Crystal  Case  Theory  Remark  Result
amorphous HfO2 with 6.7 OH per nm²  reaction [C6H5N]H* + Y(MeCp)3 → [C6H5N]Y(MeCp)2* + MeCpH (Y(MeCp)3 = tris(methylcyclopentadienyl)yttrium) at a full inhibitor layer of aniline (bound by aniline + OH* → C6H6N* + H2O; 4.2 per nm²), less one molecule per cell,, 1.19 nm² cell  optB88-vdW//r²SCAN+rVV10  not checked against measurements; one patch of a glass that a learned potential made  reaction energy (from the separated reactants to the adsorbed products) 0.06 eV
bare W(110) surface  reaction Hf(NMe2)4 → C8H23HfN4* + H* (by C-H scission; Hf(NMe2)4 = tetrakis(dimethylamido)hafnium) at a full inhibitor layer of FC6H4NH2 (bound by FC6H4NH2 → C6H5NF* + ½ H2; 2.7 per nm²), less one molecule per cell,, 1.48 nm² cell  r²SCAN+rVV10  -  reacting C-H distance at the transition state 1.42 Å; reacting H-W distance at the transition state 1.82 Å; reacting C-W distance at the transition state 2.44 Å
TiN(111), with a full layer of O in the places of the next N, and H on one O in three, carrying the product of O-H* + Mo(NMe2)4 → O-Mo(NMe2)3* + HNMe2  reaction Mo(NMe2)3* + H2 → MoH(NMe2)2* + HNMe2, 0.93 nm² cell  RPBE//r²SCAN+rVV10  not checked against measurements; the precursor's own reaction is doubtful  activation barrier (from the adsorbed state) 1.61 eV; transition-state energy (relative to the separated reactants) 1.65 eV; reaction energy (from the separated reactants to the separated products) -0.25 eV
hydroxylated hexagonal La2O3(0001) (10.0 OH/nm²)  reaction MoCl5 → MoCl4* + Cl* at a full inhibitor layer of aniline (bound by aniline + OH* → C6H6N* + H2O; 3.3 per nm²), 1.20 nm² cell  r²SCAN+rVV10  not checked against measurements; a higher saddle may lie on the way; an unconfirmed saddle; other bonds change too; the inhibitors move aside, over an unknown barrier; the slab has a lower form; the surface has many forms, and lower ones may exist  transition-state energy (relative to the separated reactants) -0.44 eV; shift of the transition-state energy by the inhibitor (inhibited less uninhibited surface, each at its best site) 3.75 eV
Ge(100) (2×1) reconstructed surface with every dimer atom capped by one H  reaction Ge-H* + MoO2Cl2 → Ge-MoO2Cl* + HCl, 1.28 nm² cell, gas at 10 Pa  transition-state theory on rev-vdW-DF2//r²SCAN+rVV10  this method missed its lab check on sticking probabilities; with estimated vibrations  log10 of the net rate per site in s⁻¹, ignoring competing reactions (150 °C) -8.0; log10 of the net rate per site in s⁻¹, ignoring competing reactions (250 °C) -6.5; log10 of the net rate per site in s⁻¹, ignoring competing reactions (350 °C) -5.4; log10 of the net rate per site in s⁻¹, ignoring competing reactions (450 °C) -4.5
bare Cu(110) surface  reaction [C6H6N]* + HfCl4 → Cl* + [C6H6N]HfCl3* at a full inhibitor layer of aniline (bound by aniline → C6H6N* + ½ H2; 3.7 per nm²), 1.08 nm² cell  optB88-vdW//r²SCAN+rVV10  not checked against measurements; the top may be a constrained point on the way into the layer  transition-state energy (relative to the separated reactants) 0.03 eV; activation barrier (from the adsorbed state) 0.70 eV
clean NiSi(010) (Pnma setting, b the shortest axis)  reaction Ru(EtCp)2 → Ru(EtCp)* + EtCp* (Ru(EtCp)2 = bis(ethylcyclopentadienyl)ruthenium) at a full inhibitor layer of butanethiol (bound by BuSH → C4H9S* + H*; 4.4 per nm²), less one molecule per cell,, 1.13 nm² cell, gas at 10 Pa  transition-state theory on r²SCAN+rVV10  not checked against measurements; from a constrained structure, not a true saddle; the reference layer relaxed to a lower form; the slab has a lower form; with estimated vibrations  log10 of the prefactor of the reaction from the adsorbed state in s⁻¹ (250 °C) 13.0; log10 of the rate constant of the reaction from the adsorbed state in s⁻¹ (250 °C) -27.3
amorphous MoO3, OH coverage 4.1 nm⁻² (native MoOx model)  reaction O-H* + HfCl4 → O-HfCl3* + HCl at a full inhibitor layer of ethanol (bound by EtOH + OH* → C2H5O* + H2O; 3.4 per nm²), 1.46 nm² cell, gas at 10 Pa  transition-state theory on optB88-vdW//r²SCAN+rVV10  not checked against measurements; from a constrained structure, not a true saddle; one patch of a glass that a learned potential made; with estimated vibrations  log10 of the rate constant of the reaction from the adsorbed state in s⁻¹ (250 °C) 3.5
amorphous Al2O3 with 7.2 OH per 100 Å² of surface  reaction O-H* + SiHCl3 → O-SiHCl2* + HCl, 1.11 nm² cell, gas at 10 Pa  transition-state theory on r²SCAN+rVV10  this method missed its lab check on sticking probabilities; a lower path may exist; an adduct forms first, over the path's highest saddle; includes a surface proton's move; one patch of a glass that a learned potential made; other bonds change too; the slab has a lower form  log10 of the rate constant of the reaction from the adsorbed state in s⁻¹ (250 °C) 11.9
β-Si3N4(0001) with 6.0 Si-H/nm² and 6.0 NH/nm²  MoF6 adsorbed, 1.50 nm² cell  r²SCAN+rVV10  includes a rearrangement of the surface; the adsorbed molecule has a nearly broken bond  change in the cell's dipole moment on adsorption (positive if its positive end points outward) -1.57 e Å; zero-point correction to the adsorption energy 0.09 eV; harmonic entropy of adsorption (250 °C, 1 bar) -145 J/(mol K)
amorphous InGaZnO4 with 6.9 OH per nm²  reaction O-H* + Hf(MeCp)2Me(OMe) → O-Hf(MeCp)2Me* + MeOH (Hf(MeCp)2Me(OMe) = methoxo(methyl)bis(methylcyclopentadienyl)hafnium), 1.16 nm² cell, gas at 10 Pa  transition-state theory on rev-vdW-DF2//r²SCAN+rVV10  not checked against measurements; one patch of a glass that a learned potential made; the slab has a lower form; with estimated vibrations  Arrhenius activation energy of desorption of the gaseous product (250 °C) 0.89 eV; log10 of the rate constant of desorption of the gaseous product in s⁻¹ (250 °C) 8.5
model Ru native oxide: disordered RuO2 overlayer on Ru(0001), 3.8 OH per nm²  reaction [C5H7O2]* + MoCl5 → Cl* + [C5H7O2]MoCl4* at a full inhibitor layer of acetylacetone (enol) (bound by Hacac + OH* → C5H7O2* + H2O; 2.5 per nm²), 1.57 nm² cell  optB88-vdW//r²SCAN+rVV10  not checked against measurements; its electronic state is in doubt; one patch of a glass that a learned potential made  reaction energy (from the separated reactants to the adsorbed products) 0.23 eV
bare Ru(0001)  reaction NiCp2 → Ni(C5H5)* + C5H5* (NiCp2 = bis(cyclopentadienyl)nickel) at a full inhibitor layer of (dimethylamino)trimethylsilane (bound by SiMe3(NMe2) → SiC5H14N* + ½ H2; 1.9 per nm²), 1.57 nm² cell  rev-vdW-DF2//r²SCAN+rVV10  not checked against measurements; the inhibitors move aside, over an unknown barrier  reaction energy (from the separated reactants to the adsorbed products) -2.24 eV
wurtzite CoO(0001) with 5.7 bridging OH per nm² (a model of cobalt's native oxide), carrying the product of Ru(EtCp)2 → C14H17Ru* + H* (by C-H scission, and then H2O leaves to the gas, taking the surface's OH with it)  reaction Ru(EtCp)(C7H8)* + H2 → RuH(C7H8)* + EtCpH, 1.40 nm² cell, gas at 10 Pa  transition-state theory on optB88-vdW//r²SCAN+rVV10  not checked against measurements; a higher saddle may lie on the way; a lower path may exist; a spin crossing wasn't calculated; the precursor's own reaction is doubtful; this method nearly closes the oxide's gap  Arrhenius activation energy of the reaction from the adsorbed state (250 °C) 1.28 eV; log10 of the rate constant of the reaction from the adsorbed state in s⁻¹ (250 °C) -2.0; log10 of the reverse rate constant in s⁻¹ (250 °C) 10.3; log10 of the reaction probability per collision (250 °C) -15.7
hydroxylated monoclinic ZrO2(-111), with 4.5 bridging OH per nm², carrying the product of Ru(dmbd)(CO)3 → Ru(dmbd)(CO)2* + CO  reaction Ru(dmbd)(CO)2* + H2 → Ru(dmbd)(CO)(H2)* + CO, 1.33 nm² cell, gas at 10 Pa  transition-state theory on optB88-vdW//r²SCAN+rVV10  not checked against measurements  log10 of the net rate per site in s⁻¹, ignoring competing reactions (150 °C) -15.0; log10 of the net rate per site in s⁻¹, ignoring competing reactions (250 °C) -11.4; log10 of the net rate per site in s⁻¹, ignoring competing reactions (350 °C) -9.0; log10 of the net rate per site in s⁻¹, ignoring competing reactions (450 °C) -7.2
Cu(100), with half a layer of Cl in fourfold hollows (c(2×2)) versus amorphous SiO2 with 4.1 OH per nm²  initial uptake of tricarbonyl(trimethylenemethane)ruthenium with no inhibitor, precursor at 10 Pa  transition-state theory on rev-vdW-DF2//r²SCAN+rVV10 (no better than guessing on published processes)  this method missed its lab check on sticking probabilities; first steps on ideal surfaces, not a film's selectivity; one patch of a glass that a learned potential made; the reference surface relaxed to a lower form; the slab has a lower form; this approach missed its lab check on selectivity; uptake on Cl-covered Cu may be too high  log10 of the uptake rate on Cl-covered Cu over that on SiO2 (150 °C) -15.5
amorphous SiO2 with 4.1 OH per 100 Å² of surface  reaction [C7H5O2]* + HfCl4 → Cl* + [C7H5O2]HfCl3 at a full inhibitor layer of benzoic acid (bound by PhCOOH + OH* → C7H5O2* + H2O; 3.4 per nm²), 1.45 nm² cell  rev-vdW-DF2//r²SCAN+rVV10  not checked against measurements; an unconfirmed saddle; one patch of a glass that a learned potential made; the slab has a lower form  transition-state energy (relative to the separated reactants) 0.42 eV; activation barrier (from the adsorbed state) 1.19 eV
bare WC(0001) with W termination  tetrakis(dimethylamido)hafnium adsorbed on a full inhibitor layer of aniline (bound by aniline → C6H6N* + ½ H2; 3.4 per nm²), less one molecule per cell,, 0.88 nm² cell, gas at 10 Pa  transition-state theory on r²SCAN+rVV10  not checked against measurements; crowded by its periodic images; the layer has a lower form; with estimated vibrations  log10 of the equilibrium fractional coverage by the intact molecule, ignoring reactions (250 °C) -4.4
amorphous WO3 with 4.1 OH per nm² (a model of tungsten's native oxide), carrying the product of O-H* + MoCp2H2 → O-MoH2(C5H5)* + CpH  reaction MoH2(C5H5)* + H2 → MoH3(C5H5)* + H* (with that H on an atom that held the fragment), 1.46 nm² cell, gas at 10 Pa  transition-state theory on r²SCAN+rVV10  not checked against measurements; a higher saddle may lie on the way; an unconfirmed saddle; its electronic state is in doubt; one patch of a glass that a learned potential made  log10 of the reverse rate constant in s⁻¹ (250 °C) 3.5
bare Mo(110) surface  reaction AlCl3 → AlCl3* (between the inhibitors) at a full inhibitor layer of butanethiol (bound by BuSH → C4H9S* + ½ H2; 5.9 per nm²), less one molecule per cell,, 1.54 nm² cell  optB88-vdW//r²SCAN+rVV10  not checked against measurements  reaction energy (from the separated reactants to the adsorbed products) -1.85 eV
bare Co(0001) surface  reaction Co(CO)3(NO) → Co(CO)2(NO)* + CO*, 0.84 nm² cell  r²SCAN+rVV10  this method missed its lab check on barriers  activation barrier (from the adsorbed state) 0.09 eV; transition-state energy (relative to the separated reactants) -2.58 eV